DFT results

Q: What does HSE06 on r2SCAN geometries give for a Ga atom (bonded to 5 O at 1.81 to 2.12 Å) in amorphous InGaZnO4 (cooled at 270 K/ps) (defect-free, quenched sample 4) (remark: such values missed their lab check; a learned potential made the glass; the sign means little, as η is near 1)?
A: The nuclear quadrupole coupling constant C_Q of ⁷¹Ga is -21.7 MHz.

Task: estimate the HSE06 on r2SCAN geometries result for a Ga atom (bonded to 4 O at 1.81 to 1.89 Å) (the higher in coupling of 2 such) in amorphous phase of In-Ga-Zn-O with 1:3:2 cation stoichiometry (defect-free, melt-quenched sample 7) (remark: such values missed their lab check; a learned potential made the glass; the sign means little, as η is near 1).
Answer: nuclear quadrupole coupling constant C_Q of ⁷¹Ga 14.7 MHz

Q: What does LAK on r2SCAN geometries give for a Ga atom (with a share of the trapped electrons; neighbours O at 1.87, 1.87 and 1.88 Å; nearest metal Ga at 2.38 Å; 4.71 Å from the defect) at interstitial H (charge -1; as a hydroxyl; nearest metals Ga at 2.4 Å, Ga at 2.4 Å, Ga at 2.8 Å, Ga at 3.0 Å and Ga at 3.3 Å) in amorphous Ga2O3 (remark: such values missed their lab check; a learned potential made the glass; metals trap two of the electrons, and in HSE06 such forms are almost never as stable as charge +1; includes a lasting rearrangement of the glass)?
A: The nuclear quadrupole coupling constant C_Q of ⁷¹Ga is -24.5 MHz and the ηQ is 0.44.